{"formula": "RbVO2(SO4)·3H2O", "sg": "P2_1", "xc": "r²SCAN", "highest LO frequency of the IR-active modes [1/cm]": 3704}
{"formula": "LaMoO4", "sg": "I41/a", "xc": "r2SCAN+U and HSE06", "highest LO frequency of the IR-active modes [1/cm]": 830}
{"formula": "Mg2HgS3", "sg": "Fdd2", "xc": "r²SCAN", "highest LO frequency of the IR-active modes [1/cm]": 402}
{"formula": "SrCa5Se6", "sg": "C2/m", "xc": "r2SCAN and r2SCAN+rVV10", "highest LO frequency of the IR-active modes [1/cm]": 264}
{"formula": "aurous cyanide (AuCN)", "sg": "P6mm", "xc": "r2SCAN and r2SCAN+rVV10", "highest LO frequency of the IR-active modes [1/cm]": 2290}
{"formula": "ZrSnO3", "sg": "R-3", "xc": "r2SCAN and r2SCAN+rVV10", "highest LO frequency of the IR-active modes [1/cm]": 677}
{"formula": "PrZnSbO", "sg": "P4/nmm", "xc": "r²SCAN", "highest LO frequency of the IR-active modes [1/cm]": 504}
{"formula": "Y3PO3", "sg": "C2/m", "xc": "r²SCAN", "highest LO frequency of the IR-active modes [1/cm]": 638}